Task: estimate the HSE06 on r²SCAN geometries result for an O atom (bonded to 2 In and 2 Zn at 1.96 to 2.34 Å) in amorphous indium-zinc oxide (1:2 In:Zn) (undefected host, quenched structure no. 7) (remark: such values missed their lab check; a learned potential made the glass).
Answer: ¹⁷O quadrupole coupling constant (C_Q) -1.30 MHz

Task: estimate the LAK on r²SCAN geometries result for an O atom (bonded to 4 In; 3.06 Å from the defect) at interstitial H (charge -1; as H on metal; nearest metals In at 1.8 Å, Ga at 2.1 Å, In at 2.7 Å, In at 2.9 Å and In at 3.3 Å) in amorphous indium-gallium oxide (3:1 In:Ga) (remark: such values missed their lab check; a learned potential made the glass; usually not the lowest form at this charge).
Answer: ¹⁷O quadrupole coupling constant (C_Q) -1.43 MHz

Q: What does HSE06 on r²SCAN geometries give for an O atom (bonded to 4 In; to 4 In and 1 Ga without the defect; 2.66 Å from the defect) at an O vacancy (charge +2; the missing O was bonded to 4 In; nearest metals In at 1.8 Å, In at 2.3 Å, In at 2.5 Å, In at 2.8 Å and Ga at 3.5 Å) in amorphous indium-gallium oxide (2:1 In:Ga) (remark: such values missed their lab check; a learned potential made the glass; includes a lasting rearrangement of the glass; the sign means little, as η is near 1)?
A: The ¹⁷O quadrupole coupling constant (C_Q) is 3.11 MHz.

Q: What does LAK on r²SCAN geometries give for an O atom (bonded to 2 Ga and 1 Zn; 3.83 Å from the defect) at interstitial H (charge -1; as H on metal; nearest metals Zn at 1.7 Å, Ga at 1.7 Å, Zn at 2.8 Å, Ga at 3.1 Å and Ga at 3.1 Å) in amorphous gallium-zinc oxide (5:1 Ga:Zn) (remark: such values missed their lab check; a learned potential made the glass; usually not the lowest form at this charge)?
A: The ¹⁷O quadrupole coupling constant (C_Q) is 5.46 MHz.